When RbTl$_3$(TeO$_3$)$_2$ [P6$_3$/m] is calculated with r2SCAN+rVV10, the largest Brillouin figure n⁷p²/ρv is 664.5 10⁻⁹ m² s/kg, the change of the mean refractive index with pressure is 54.86 10⁻³ per GPa, the largest stress-optic coefficient is 51.8 per TPa and the largest acousto-optic figure of merit for longitudinal sound is 201.43 10⁻¹⁵ s³/kg.
When Na$_3$H$_3$Se$_2$S [P2$_1$/m] is calculated with r2SCAN+rVV10, the largest Brillouin figure n⁷p²/ρv is 491.3 10⁻⁹ m² s/kg, the change of the mean refractive index with pressure is 22.15 10⁻³ per GPa, the largest stress-optic coefficient is 76.9 per TPa and the largest acousto-optic figure of merit for longitudinal sound is 25.83 10⁻¹⁵ s³/kg.
When BiSbO$_3$ [P2$_1$/c] is calculated with r2SCAN+rVV10, the largest Brillouin figure n⁷p²/ρv is 1079 10⁻⁹ m² s/kg, the change of the mean refractive index with pressure is 34.03 10⁻³ per GPa, the largest stress-optic coefficient is 26.89 per TPa and the largest acousto-optic figure of merit for longitudinal sound is 94.95 10⁻¹⁵ s³/kg.
We ran r2SCAN+rVV10 on SrPbS$_2$ [P4/mmm] and found that its largest Brillouin figure n⁷p²/ρv is 5064 10⁻⁹ m² s/kg, its change of the mean refractive index with pressure is 26.17 10⁻³ per GPa, its largest stress-optic coefficient is 45.69 per TPa and its largest acousto-optic figure of merit for longitudinal sound is 94.15 10⁻¹⁵ s³/kg.
When Tl$_2$(OH)Br [P2$_1$/m] is calculated with r2SCAN+rVV10, the largest Brillouin figure n⁷p²/ρv is 2914.4 10⁻⁹ m² s/kg, the change of the mean refractive index with pressure is 73.67 10⁻³ per GPa, the largest stress-optic coefficient is 94.9 per TPa and the largest acousto-optic figure of merit for longitudinal sound is 322.6 10⁻¹⁵ s³/kg.
When LiAgBr$_2$ [R$\bar{3}$m] is calculated with r2SCAN+rVV10, the largest Brillouin figure n⁷p²/ρv is 395.4 10⁻⁹ m² s/kg, the change of the mean refractive index with pressure is 15.93 10⁻³ per GPa, the largest stress-optic coefficient is 32.5 per TPa and the largest acousto-optic figure of merit for longitudinal sound is 19.21 10⁻¹⁵ s³/kg.
We ran r2SCAN+rVV10 on Ba$_6$N$_3$H$_2$I [P$\bar{3}$m1] and found that its largest Brillouin figure n⁷p²/ρv is 2549 10⁻⁹ m² s/kg, its change of the mean refractive index with pressure is 26.49 10⁻³ per GPa, its largest stress-optic coefficient is 63.9 per TPa and its largest acousto-optic figure of merit for longitudinal sound is 47.43 10⁻¹⁵ s³/kg.
When orthorhombic strontium tin oxide [Pnma] is calculated with r2SCAN+rVV10, the largest Brillouin figure n⁷p²/ρv is 53.5 10⁻⁹ m² s/kg, the change of the mean refractive index with pressure is -3.83 10⁻³ per GPa, the largest stress-optic coefficient is 3.6 per TPa and the largest acousto-optic figure of merit for longitudinal sound is 2.14 10⁻¹⁵ s³/kg.
We ran r2SCAN+rVV10 on Na$_4$Li$_2$PbO$_5$ [I4mm] and found that its largest Brillouin figure n⁷p²/ρv is 41.3 10⁻⁹ m² s/kg, its change of the mean refractive index with pressure is -2.11 10⁻³ per GPa, its largest stress-optic coefficient is 9.3 per TPa and its largest acousto-optic figure of merit for longitudinal sound is 1.91 10⁻¹⁵ s³/kg.
When KBiSe2 [R-3m] is calculated with r2SCAN+rVV10, the largest Brillouin figure n⁷p²/ρv is 759 10⁻⁹ m² s/kg, the change of the mean refractive index with pressure is 6.24 10⁻³ per GPa, the largest stress-optic coefficient is 51.02 per TPa and the largest acousto-optic figure of merit for longitudinal sound is 29.24 10⁻¹⁵ s³/kg.
We ran r2SCAN+rVV10 on RbCaAs [P4/nmm] and found that its largest Brillouin figure n⁷p²/ρv is 28.4 10⁻⁹ m² s/kg, its change of the mean refractive index with pressure is -3.55 10⁻³ per GPa, its largest stress-optic coefficient is 21.4 per TPa and its largest acousto-optic figure of merit for longitudinal sound is 10.17 10⁻¹⁵ s³/kg.
We ran r2SCAN+rVV10 on Li3AuS2 [Ibam] and found that its largest Brillouin figure n⁷p²/ρv is 1116.7 10⁻⁹ m² s/kg, its change of the mean refractive index with pressure is 21.40 10⁻³ per GPa, its largest stress-optic coefficient is 30.87 per TPa and its largest acousto-optic figure of merit for longitudinal sound is 67.9 10⁻¹⁵ s³/kg.